tetragonal TiNb2Ru3 (space group P4/mmm) / HSE06 / mean density of states in a window of roughly ±0.2 eV centred on EF 0.856 states/eV per atom
MnP-type WP (space group Pnma), +4.5% biaxial strain in the (001) plane / GGA-PBEsol / mean density of states in a window of roughly ±0.2 eV centred on EF 0.489 states/eV per atom / strain energy Es 52.84 meV per atom / direction-averaged in-plane stress σip (positive for tension) 11.86 GPa
In5N4P (space group R3m), -2.25% uniaxial strain along [0001] / HSE06 / mean density of states in a window of roughly ±0.2 eV centred on EF 0.058 states/eV per atom / strain energy Es 5.129 meV per atom / tension-positive uniaxial stress -4.197 GPa
tetragonal ScPt2Zn (space group I4/mmm), -0.75% axial strain in the [100] direction / LDA (VWN) / mean density of states in a window of roughly ±0.2 eV centred on EF 0.293 states/eV per atom / Fermi velocity averaged over the Fermi surface 7.335 10⁵ m/s